r2SCAN predicts that the (10-10) surface of Mg2Rh in P-62m (6.5 Å film) has a computed band-gap energy of 0.00 eV.
BLYP gives a slab model of the (110) surface of LaPt (ca. 13 Å thick, outermost lanthanum exchanged for scandium) a computed band-gap energy of 0.00 eV.
HSEsol predicts that the (100) surface of Zr3SiN in Cmcm (3.4 Å film) has a computed band-gap energy of 0.00 eV.
HISS gives Cu5Ge(100) surface in Cmmm (slab thickness = 5.5 Å) a computed band-gap energy of 0.00 eV.
optB88-vdW gives AuCu4Zn4 in I4/mmm a computed band-gap energy of 0.00 eV.
HISS+SOC gives In4AlN3P2(11-20) surface in R3m (slab thickness = 7.3 Å) a computed band-gap energy of 1.69 eV.
PBEsol+DMFT gives the (010) surface of MnFe2Ga in Immm (4.0 Å film) a computed band-gap energy of 0.00 eV.
DD-RSH-CAM predicts that Cd2Si2SbPAs2 in C2 has a computed band-gap energy of 1.14 eV.
HSE12 predicts that a slab model of the (0001) surface of barium (Ba) (ca. 14 Å thick, outermost barium exchanged for europium) has a computed band-gap energy of 0.00 eV.
evGW0@r2SCAN gives Cu3AgHg2Si2S8 in P1 a computed band-gap energy of 1.24 eV.
HSE06 gives Ca3InGa in Cmcm a computed band-gap energy of 0.00 eV.
HSE06 gives Ti8Ta(110) surface in I4/mmm (slab thickness = 6.1 Å) a computed band-gap energy of 0.00 eV.
HSE06 gives the (010) surface of CaAuBiSe3 in P21/m (4.0 Å film) a computed band-gap energy of 2.01 eV.
HISS gives Cs2MnBr6(111) surface in Fm-3m (slab thickness = 12.2 Å) a computed band-gap energy of 1.59 eV.
LDA predicts that Bi4Se4TeS in C2/m has a computed band-gap energy of 0.27 eV.
HSE06 predicts that TiNbMnRu(110) surface in F-43m (slab thickness = 8.6 Å) has a computed band-gap energy of 0.00 eV.
HSE06 predicts that HfSnGe2O8(010) surface in Cmmm (slab thickness = 9.9 Å) has a computed band-gap energy of 3.26 eV.
HSEsol gives UIr3 in Pm-3m a computed band-gap energy of 0.00 eV. Experimentally, it has a band gap of 0 eV (AuCu3 type, a metal, no gap).
r2SCAN gives RhPtGe(110) surface in F-43m (slab thickness = 10.1 Å) a computed band-gap energy of 0.00 eV.
HISS gives Hf3Zr3GaSb2 in P-62m a computed band-gap energy of 0.00 eV.
HISS predicts that TaNbCrFe(110) surface in P4mm (slab thickness = 6.5 Å) has a computed band-gap energy of 0.00 eV.
HISS gives a freestanding sheet of InGaSTe in R3m (3 monolayers) a computed band-gap energy of 1.42 eV.
PBEsol+D3(BJ) gives the (11-20) surface of BaSrPBr in R3m (9.0 Å film) a computed band-gap energy of 1.20 eV.
HSEsol predicts that IrGaGe2 in Cmcm has a computed band-gap energy of 0.00 eV.